First-principles data

SnSi6Ge7 in No. 146, Bi_Ge (site 3 of 3), sublattice concentration 1/21 | r²SCAN (remark: doubtful: the k-points may have missed a band edge, or a crossing of bands) | calculated max. energy gap near E_F 0.687 eV
La2YNbO7 in No. 40 | PBE (remark: doubtful: it includes the strain energy of another functional's geometry) | mixing enthalpy with respect to Cmcm La3NbO7 and Cmcm Y3NbO7 -13.19 meV/atom